{"formula": "Ti3NiAl2N", "sg": "Fd-3m", "xc": "r2SCAN", "Ti 3d partial density of states at the Fermi level per eV per Ti atom": 0.53, "Ni 3d partial density of states at the Fermi level per eV per Ni atom": 0.17, "Al 3p partial density of states at the Fermi level per eV per Al atom": 0.12, "N 2p partial density of states at the Fermi level per eV per N atom": 0.021}
{"formula": "In5S7", "sg": "C2/m", "xc": "r2SCAN", "In 5s partial density of states at the Fermi level per eV per In atom": 0.098, "In 5p partial density of states at the Fermi level per eV per In atom": 0.026, "S 3p partial density of states at the Fermi level per eV per S atom": 0.053}
{"formula": "ZnIrRuTa", "sg": "No. 216", "xc": "r2SCAN", "Ta 5d partial density of states at the Fermi level per eV per Ta atom": 0.027, "Ru 4d partial density of states at the Fermi level per eV per Ru atom": 0.12, "Ir 5d partial density of states at the Fermi level per eV per Ir atom": 0.089, "Zn 3d partial density of states at the Fermi level per eV per Zn atom": 0.001}
{"formula": "Al2ZnV", "sg": "No. 119", "xc": "r2SCAN", "V 3d partial density of states at the Fermi level per eV per V atom": 0.87, "Zn 3d partial density of states at the Fermi level per eV per Zn atom": 0.015, "Al 3p partial density of states at the Fermi level per eV per Al atom": 0.14}
{"formula": "InNi3La2Ge4", "sg": "No. 115", "xc": "r2SCAN", "Ge 4p partial density of states at the Fermi level per eV per Ge atom": 0.26}
{"formula": "Ag2CuSbTe4", "sg": "I-42m", "xc": "r2SCAN+rVV10", "Ag 4d partial density of states at the Fermi level per eV per Ag atom": 0.099, "Cu 3d partial density of states at the Fermi level per eV per Cu atom": 0.22, "Sb 5s partial density of states at the Fermi level per eV per Sb atom": 0.16, "Sb 5p partial density of states at the Fermi level per eV per Sb atom": 0.067, "Te 5s partial density of states at the Fermi level per eV per Te atom": 0.008, "Te 5p partial density of states at the Fermi level per eV per Te atom": 0.45}
{"formula": "CuRh5Mg2Si2", "sg": "No. 127", "xc": "r2SCAN", "Rh 4d partial density of states at the Fermi level per eV per Rh atom": 0.51, "Cu 3d partial density of states at the Fermi level per eV per Cu atom": 0.25, "Si 3p partial density of states at the Fermi level per eV per Si atom": 0.24}
{"formula": "La6GeAs3Cl2", "sg": "No. 12", "xc": "r2SCAN+rVV10", "La 5d partial density of states at the Fermi level per eV per La atom": 0.65, "La 4f partial density of states at the Fermi level per eV per La atom": 0.10, "Ge 4s partial density of states at the Fermi level per eV per Ge atom": 0.002, "Ge 4p partial density of states at the Fermi level per eV per Ge atom": 0.18, "As 4s partial density of states at the Fermi level per eV per As atom": 0.002, "As 4p partial density of states at the Fermi level per eV per As atom": 0.063}
{"formula": "Zn5Au4Ni", "sg": "No. 123", "xc": "r2SCAN", "Ni 3d partial density of states at the Fermi level per eV per Ni atom": 0.63, "Au 5d partial density of states at the Fermi level per eV per Au atom": 0.059, "Zn 3d partial density of states at the Fermi level per eV per Zn atom": 0.006}
{"formula": "PtFe4Hf5", "sg": "No. 123", "xc": "r2SCAN", "Hf 5d partial density of states at the Fermi level per eV per Hf atom": 0.38, "Fe 3d partial density of states at the Fermi level per eV per Fe atom": 0.34, "Pt 5d partial density of states at the Fermi level per eV per Pt atom": 0.24}
{"formula": "Ga3Ni12Fe", "sg": "No. 123", "xc": "r2SCAN", "Fe 3d partial density of states at the Fermi level per eV per Fe atom": 0.22, "Ni 3d partial density of states at the Fermi level per eV per Ni atom": 0.51, "Ga 4s partial density of states at the Fermi level per eV per Ga atom": 0.088, "Ga 4p partial density of states at the Fermi level per eV per Ga atom": 0.15}
{"formula": "CoNb2S4", "sg": "Pnnm", "xc": "r2SCAN", "Co 3d partial density of states at the Fermi level per eV per Co atom": 0.61, "Nb 4d partial density of states at the Fermi level per eV per Nb atom": 0.21, "S 3p partial density of states at the Fermi level per eV per S atom": 0.056}